First-principles data

Task: estimate the HSE06 on r2SCAN geometries result for a Ga atom (bonded to 4 O; 3.95 Å from the defect) at interstitial H (charge -1; as a hydroxyl; nearest metals Ga at 2.4 Å, Zn at 2.5 Å, In at 2.5 Å, Zn at 3.0 Å and In at 3.0 Å) in amorphous InGaZnO4 of low density (4.75 g/cm³) (remark: such values missed their lab check; a learned potential made the glass; it may ionize in a larger cell; metals trap two of the electrons, and in HSE06 such forms are almost never as stable as charge +1).
Answer: quadrupole coupling C_Q of ⁷¹Ga 29.2 MHz